Simulation summary

formula & symmetry & method & result \\
\hline
ErBO3 & C2/c & DFT-r2SCAN & mean net atomic charge of Er from Bader analysis 2.26 e; mean net atomic charge of B from Bader analysis 2.44 e; mean net atomic charge of O from Bader analysis -1.57 e \\
Cu1 Hf1 Ni2 & I4/mmm & DFT-r2SCAN & mean net atomic charge of Hf from Bader analysis 1.58 e; mean net atomic charge of Ni from Bader analysis -0.59 e; mean net atomic charge of Cu from Bader analysis -0.39 e \\
In1 S2 Sb1 & R-3m & r2SCAN+rVV10 & mean net atomic charge of In from Bader analysis 1.43 e; mean net atomic charge of Sb from Bader analysis 0.50 e; mean net atomic charge of S from Bader analysis -0.97 e \\
Co1 Sn1 Y1 & C2/m & DFT-r2SCAN & mean net atomic charge of Y from Bader analysis 1.58 e; mean net atomic charge of Co from Bader analysis -0.91 e; mean net atomic charge of Sn from Bader analysis -0.67 e \\
Fe1 Ir1 Rh1 & P3m1 & DFT-r2SCAN & mean net atomic charge of Fe from Bader analysis 0.57 e; mean net atomic charge of Rh from Bader analysis -0.22 e; mean net atomic charge of Ir from Bader analysis -0.36 e \\
SrF & Fddd & DFT-r2SCAN & mean net atomic charge of Sr from Bader analysis 1.20 e; mean net atomic charge of F from Bader analysis -0.93 e \\
Ge1 Rh2 Y1 & P63/mmc & DFT-r2SCAN & mean net atomic charge of Y from Bader analysis 1.70 e; mean net atomic charge of Rh from Bader analysis -0.87 e; mean net atomic charge of Ge from Bader analysis 0.05 e \\
Br6 K1 Li1 Re1 & P-31c & r2SCAN+rVV10 & mean net atomic charge of K from Bader analysis 0.85 e; mean net atomic charge of Li from Bader analysis 0.91 e; mean net atomic charge of Re from Bader analysis 1.51 e; mean net atomic charge of Br from Bader analysis -0.55 e \\
O6 Sb1 Ta1 Ti1 & P-31c & DFT-r2SCAN & mean net atomic charge of Ti from Bader analysis 2.33 e; mean net atomic charge of Ta from Bader analysis 2.99 e; mean net atomic charge of Sb from Bader analysis 2.14 e; mean net atomic charge of O from Bader analysis -1.24 e \\
Hf4GeC2As & P-6m2 & DFT-r2SCAN & mean net atomic charge of Hf from Bader analysis 1.78 e; mean net atomic charge of Ge from Bader analysis -1.20 e; mean net atomic charge of C from Bader analysis -2.23 e; mean net atomic charge of As from Bader analysis -1.45 e \\
Co1 Ni1 Pd1 & C2/m & DFT-r2SCAN & mean net atomic charge of Co from Bader analysis 0.30 e; mean net atomic charge of Ni from Bader analysis 0.04 e; mean net atomic charge of Pd from Bader analysis -0.34 e \\
trisodium orthonitrate (Na3NO4) & Pbca & DFT-r2SCAN & mean net atomic charge of Na from Bader analysis 0.88 e; mean net atomic charge of N from Bader analysis 0.83 e; mean net atomic charge of O from Bader analysis -0.87 e \\
NbV6Mo2 & C2/m & DFT-r2SCAN & mean net atomic charge of Nb from Bader analysis 0.12 e; mean net atomic charge of V from Bader analysis 0.29 e; mean net atomic charge of Mo from Bader analysis -0.92 e \\
BaMnAgAs2 & I-4m2 & DFT-r2SCAN & mean net atomic charge of Ba from Bader analysis 1.37 e; mean net atomic charge of Mn from Bader analysis 0.86 e; mean net atomic charge of Ag from Bader analysis -0.10 e; mean net atomic charge of As from Bader analysis -1.07 e \\
Al1 Ca2 Mn1 O6 & P21/c & r2SCAN+U & mean net atomic charge of Ca from Bader analysis 1.62 e; mean net atomic charge of Mn from Bader analysis 2.04 e; mean net atomic charge of Al from Bader analysis 2.60 e; mean net atomic charge of O from Bader analysis -1.31 e \\
Cu1 La2 Rh4 Sb3 & P-4m2 & DFT-r2SCAN & mean net atomic charge of La from Bader analysis 1.60 e; mean net atomic charge of Rh from Bader analysis -0.79 e; mean net atomic charge of Cu from Bader analysis -0.01 e; mean net atomic charge of Sb from Bader analysis 0.00 e \\
C6 Nb1 Ta2 U3 & C2/m & DFT-r2SCAN & mean net atomic charge of U from Bader analysis 1.70 e; mean net atomic charge of Ta from Bader analysis 2.00 e; mean net atomic charge of Nb from Bader analysis 1.83 e; mean net atomic charge of C from Bader analysis -1.82 e \\
Ag1 Se3 Te1 & C2/m & r2SCAN+rVV10 & mean net atomic charge of Ag from Bader analysis 0.34 e; mean net atomic charge of Te from Bader analysis 0.61 e; mean net atomic charge of Se from Bader analysis -0.32 e \\
Al1 Ga2 Ge2 Ir1 Sc3 & Amm2 & DFT-r2SCAN & mean net atomic charge of Sc from Bader analysis 1.54 e; mean net atomic charge of Ir from Bader analysis -2.71 e; mean net atomic charge of Ga from Bader analysis 0.03 e; mean net atomic charge of Al from Bader analysis 1.73 e; mean net atomic charge of Ge from Bader analysis -1.85 e \\
Hf1 Li1 S4 Y1 & Imma & DFT-r2SCAN & mean net atomic charge of Li from Bader analysis 0.90 e; mean net atomic charge of Y from Bader analysis 2.04 e; mean net atomic charge of Hf from Bader analysis 2.29 e; mean net atomic charge of S from Bader analysis -1.31 e \\
La2 Mn1 O6 Sn1 & R-3 & r2SCAN+U & mean net atomic charge of La from Bader analysis 2.14 e; mean net atomic charge of Mn from Bader analysis 1.54 e; mean net atomic charge of Sn from Bader analysis 2.52 e; mean net atomic charge of O from Bader analysis -1.39 e \\
As4 Ba3 O1 & P21/c & r2SCAN+rVV10 & mean net atomic charge of Ba from Bader analysis 1.38 e; mean net atomic charge of As from Bader analysis -0.68 e; mean net atomic charge of O from Bader analysis -1.42 e \\
Mg1 Ni1 Ru1 Si1 & F-43m & DFT-r2SCAN & mean net atomic charge of Mg from Bader analysis 1.60 e; mean net atomic charge of Ni from Bader analysis -0.52 e; mean net atomic charge of Ru from Bader analysis -1.27 e; mean net atomic charge of Si from Bader analysis 0.19 e \\
Be17 W2 & R-3m & DFT-r2SCAN & mean net atomic charge of W from Bader analysis -1.25 e \\
C21H44LiN3Si2 & P1 & r2SCAN+rVV10 & mean net atomic charge of Li from Bader analysis 0.89 e; mean net atomic charge of Si from Bader analysis 3.02 e; mean net atomic charge of C from Bader analysis -0.11 e; mean net atomic charge of N from Bader analysis -1.54 e; mean net atomic charge of H from Bader analysis 0.00 e \\
I6 Na1 Sc1 Tl2 & R3 & r2SCAN+rVV10 & mean net atomic charge of Na from Bader analysis 0.86 e; mean net atomic charge of Tl from Bader analysis 0.64 e; mean net atomic charge of Sc from Bader analysis 1.81 e; mean net atomic charge of I from Bader analysis -0.66 e \\
B4 Nb1 V1 & P6/mmm & DFT-r2SCAN & mean net atomic charge of Nb from Bader analysis 1.40 e; mean net atomic charge of V from Bader analysis 1.31 e; mean net atomic charge of B from Bader analysis -0.68 e \\
Ba2Ag12Al5 & R-3m & DFT-r2SCAN & mean net atomic charge of Ba from Bader analysis 1.27 e; mean net atomic charge of Ag from Bader analysis -0.54 e; mean net atomic charge of Al from Bader analysis 0.80 e \\
Ag2 Ca1 Cr1 F8 & P2/m & r2SCAN+U & mean net atomic charge of Ag from Bader analysis 1.06 e; mean net atomic charge of Ca from Bader analysis 1.70 e; mean net atomic charge of Cr from Bader analysis 2.08 e; mean net atomic charge of F from Bader analysis -0.74 e \\
LiSc2MgHg4 & R-3m & DFT-r2SCAN & mean net atomic charge of Li from Bader analysis 0.86 e; mean net atomic charge of Sc from Bader analysis 1.54 e; mean net atomic charge of Mg from Bader analysis 1.55 e; mean net atomic charge of Hg from Bader analysis -1.37 e \\
Hf3 Mo2 Pd1 & Cmmm & DFT-r2SCAN & mean net atomic charge of Hf from Bader analysis 1.22 e; mean net atomic charge of Mo from Bader analysis -1.08 e; mean net atomic charge of Pd from Bader analysis -1.52 e \\
monoclinic KClO3 & P21/m & DFT-r2SCAN & mean net atomic charge of K from Bader analysis 0.90 e; mean net atomic charge of Cl from Bader analysis 2.17 e; mean net atomic charge of O from Bader analysis -1.02 e \\